Computed values

Crystal  Space group  Case  Theory  Result
ReB2  R-3m, no. 166  -  hybrid DFT (HSE06)  density of states within about 0.2 eV of the Fermi level 0.212 states/eV per atom
Mn3CrMo2  R-3m, no. 166  (0001) in-plane biaxial strain of +1%, no out-of-plane cell relaxation  MS-PBEl  density of states within about 0.2 eV of the Fermi level 1.333 states/eV per atom; energy relative to the unstrained cell 3.749 meV/atom; mean in-plane stress, positive in tension 5.940 GPa
TaS  P-6m2, no. 187  -  DFT-PBEsol  density of states within about 0.2 eV of the Fermi level 0.594 states/eV per atom; mean Fermi velocity 6.543 10⁵ m/s; shear modulus (Hill average) 101.3 GPa; Young's modulus (Hill average) 263.0 GPa; elastic constant C11 315.5 GPa; elastic constant C12 142.9 GPa
GaNi2La2  Immm, no. 71  -  MVS  density of states within about 0.2 eV of the Fermi level 0.694 states/eV per atom
W3Ge4Si2  C222, no. 21  -  DFT-PBEsol  density of states within about 0.2 eV of the Fermi level 0.212 states/eV per atom; shear modulus (Hill average) 121.4 GPa; Young's modulus (Hill average) 303.8 GPa; Poisson's ratio (Hill average) 0.251; longitudinal speed of sound in a polycrystal 5.631 km/s; transverse speed of sound in a polycrystal 3.246 km/s
Ga2La3  I4/mmm, no. 139  -  SCAN+rVV10  density of states within about 0.2 eV of the Fermi level 1.034 states/eV per atom
Ta3CuAl2  Pm  -  HSE12+SOC  density of states within about 0.2 eV of the Fermi level 0.403 states/eV per atom
AgPd2As  Fm-3m, no. 225  lattice fixed to that of Pd2AgSb  rVV10  density of states within about 0.2 eV of the Fermi level 0.526 states/eV per atom; mean Fermi velocity 5.282 10⁵ m/s
SnCuHf  P4/nmm, no. 129  -  DFT (r2SCAN)  density of states within about 0.2 eV of the Fermi level 0.366 states/eV per atom; Drude plasma energy (mean over directions) 4.613 eV; Drude plasma energy (in the basal plane) 4.692 eV; Drude plasma energy (along c) 4.450 eV; resistivity times mean free path, ρλ (mean over directions) 15.38 10⁻¹⁶ Ω m²; resistivity times mean free path, ρλ (in the basal plane) 15.29 10⁻¹⁶ Ω m²
AlCuPdRh  F-43m, no. 216  pressurized to 12 GPa  DFT (r2SCAN)  density of states within about 0.2 eV of the Fermi level 0.247 states/eV per atom; mean Fermi velocity 6.906 10⁵ m/s
CoSi  Immm, no. 71  +1.12% [010]/[001] shear strain  DFT (r2SCAN)  density of states within about 0.2 eV of the Fermi level 0.513 states/eV per atom; mean Fermi velocity 3.119 10⁵ m/s; energy relative to the unstrained cell 0.643 meV/atom; shear stress 1.600 GPa
CuCoZnGa  F-43m  -  MS-PBEl  density of states within about 0.2 eV of the Fermi level 0.236 states/eV per atom; mean Fermi velocity 8.847 10⁵ m/s; spin polarisation near the Fermi level 4.29 %; largest spin moment on one atom 1.455 μB
TiV2SiC4  P3m1, no. 156  ε_[0001] = +2.25%, uniaxial  hybrid DFT (HSE06)  density of states within about 0.2 eV of the Fermi level 0.301 states/eV per atom; energy relative to the unstrained cell 4.882 meV/atom; uniaxial stress, positive in tension 6.176 GPa
Mg5Zn  P-6m2  -  LAK  density of states within about 0.2 eV of the Fermi level 0.330 states/eV per atom
PdPtRhNb  I-4m2, no. 119  -  DFT (r2SCAN)  density of states within about 0.2 eV of the Fermi level 0.609 states/eV per atom; mean Fermi velocity 3.884 10⁵ m/s; Drude plasma energy (mean over directions) 4.767 eV; Drude plasma energy (in the basal plane) 4.651 eV; Drude plasma energy (along c) 4.992 eV; resistivity times mean free path, ρλ (mean over directions) 10.86 10⁻¹⁶ Ω m²
ZnAuAgMgCa  C222_1, no. 20  -  r2SCAN+SOC  density of states within about 0.2 eV of the Fermi level 0.444 states/eV per atom
Te  Pm-3m  at 4.5 GPa  hybrid DFT (HSE06)  density of states within about 0.2 eV of the Fermi level 0.471 states/eV per atom; mean Fermi velocity 18.00 10⁵ m/s
MgZr3N  Pm-3m  -  PBEsol+SOC  density of states within about 0.2 eV of the Fermi level 0.491 states/eV per atom
MoHf2  P-3m1, no. 164  -  rev-vdW-DF2  density of states within about 0.2 eV of the Fermi level 1.175 states/eV per atom
Ru2ZrSc  P4/mmm, no. 123  -  r2SCAN+rVV10  density of states within about 0.2 eV of the Fermi level 0.358 states/eV per atom; mean Fermi velocity 7.286 10⁵ m/s
La4SnSe3  I4/mmm  -0.8% uniaxial strain along [100]  HISS  density of states within about 0.2 eV of the Fermi level 0.328 states/eV per atom; energy relative to the unstrained cell 0.992 meV/atom; uniaxial stress, positive in tension -1.318 GPa
B11 CuTi  -  under biaxial strain of -2.4% in the (100) plane  hybrid DFT (HSE06)  density of states within about 0.2 eV of the Fermi level 0.413 states/eV per atom; mean Fermi velocity 5.001 10⁵ m/s; energy relative to the unstrained cell 10.10 meV/atom; mean in-plane stress, positive in tension -5.009 GPa
Sc3S2  R-3m, no. 166  +2.25% [11-20]/[0001] shear strain  r2SCAN+rVV10  density of states within about 0.2 eV of the Fermi level 0.849 states/eV per atom
NiPdSb  F-43m, no. 216  -  hybrid DFT (HSE06)  density of states within about 0.2 eV of the Fermi level 0.456 states/eV per atom; mean Fermi velocity 9.502 10⁵ m/s
Zn4AuPd3  P4/mmm, no. 123  -  LDA+SOC  density of states within about 0.2 eV of the Fermi level 0.259 states/eV per atom
Hf4CN  Cmmm, no. 65  -  DFT-PBEsol  density of states within about 0.2 eV of the Fermi level 0.487 states/eV per atom; shear modulus (Hill average) 105.6 GPa; Young's modulus (Hill average) 268.6 GPa; Poisson's ratio (Hill average) 0.272; longitudinal speed of sound in a polycrystal 5.056 km/s; transverse speed of sound in a polycrystal 2.828 km/s
BiTeO  I4/mmm, no. 139  lattice fixed to that of BiSeO  r2SCAN+D4  density of states within about 0.2 eV of the Fermi level 0.072 states/eV per atom
CuNiMg2  Fm-3m, no. 225  -  DFT-PBEsol  density of states within about 0.2 eV of the Fermi level 0.421 states/eV per atom; mean Fermi velocity 7.851 10⁵ m/s; shear modulus (Hill average) 37.93 GPa; Young's modulus (Hill average) 99.33 GPa; elastic constant C11 105.5 GPa; elastic constant C12 77.57 GPa
Ag2RuSc3  P4/mmm, no. 123  -  WC  density of states within about 0.2 eV of the Fermi level 0.694 states/eV per atom
Ga4Cu2Fe  I4/mmm, no. 139  lattice fixed to that of FeCu2Al4  optB86b-vdW  density of states within about 0.2 eV of the Fermi level 0.524 states/eV per atom; spin polarisation near the Fermi level -28.14 %; largest spin moment on one atom 0.538 μB
TaNb2Rh3  P4/mmm  -  HISS  density of states within about 0.2 eV of the Fermi level 0.636 states/eV per atom
ZnAu2InBa  I-4m2, no. 119  -  WC  density of states within about 0.2 eV of the Fermi level 0.542 states/eV per atom